DFT results

Sr3NiIn3Ge2 (space group P-62m) / DFT-r2SCAN / average QTAIM charge of Sr 1.32 e / average QTAIM charge of Ni -0.74 e / average QTAIM charge of In -0.18 e / average QTAIM charge of Ge -1.34 e
Ta6W5Mo (space group Immm) / DFT-r2SCAN / interband ε2 averaged over 800–2500 nm 22
Y2Ir3PdGa4 (space group P-4m2, No. 115) / DFT-r2SCAN / electron occupation of the 4d subshell per yttrium atom 1.8 / yttrium 4d band centre (filled states only, Fermi level at zero) -2.94 eV / electron occupation of the 5d subshell per iridium atom 8.1 / iridium 5d band centre (filled states only, Fermi level at zero) -2.75 eV / electron occupation of the 4d subshell per palladium atom 9.2 / palladium 4d band centre (filled states only, Fermi level at zero) -3.72 eV
Pd13S2 (space group P-1, No. 2) / DFT-r2SCAN / (ρλ)_max (worst transport axis) 22.8 ×10⁻¹⁶ Ω m²
Tl4PbBr6 (space group R-3c) / r2SCAN+rVV10 / distance to the convex hull 29 meV per atom / cohesive energy per atom 2.91 eV/atom / ρ 6.63 g cm⁻³ / formation energy E_f calculated with spin–orbit coupling (SOC) -0.875 eV/atom
CdGa4P4S (space group R3m) / GW (G0W0@r2SCAN) / theoretical direct band gap 2.41 eV / quasi-particle pole strength at the valence band top 0.77 / Z factor at the conduction band edge 0.79 / theoretical Eg^SOC 2.38 eV / theoretical lowest direct energy gap with spin–orbit effects 2.38 eV
Ca5As8 (space group C2/m, No. 12) / DFT-HSE06 / theoretical energy band gap 1.18 eV
Li2Pb3Br8 (space group C2/m) / r2SCAN+rVV10 / heat of formation -1.21 eV/atom
Cu14AuGe (space group Amm2) / DFT-r2SCAN / bare plasma frequency ωpl 6.11 eV / rms Fermi velocity ⟨v_F²⟩^(1/2) 7.47 ×10⁵ m/s / product of resistivity and mean free path 10.6 ×10⁻¹⁶ Ω m² / lowest Drude plasma frequency 5.96 eV / ωp,max 6.24 eV / electrical resistivity times electron mean free path (ρ·λ) for transport along the best axis 10.3 ×10⁻¹⁶ Ω m²
IrAgZn4 (space group C2/m, No. 12) / DFT-r2SCAN / K0 126 GPa
Fe4Ni5Pt4 (space group I4/m, No. 87) / DFT-r2SCAN / shortest Fe–Ni bond length 2.47 angstrom / dNN(Ni–Ni) 2.49 angstrom / shortest Fe–Pt bond length 2.52 angstrom
LaBi2O4I (space group P4/mmm, No. 123) / DFT-r2SCAN / hole effective mass in the ab plane 0.59 m₀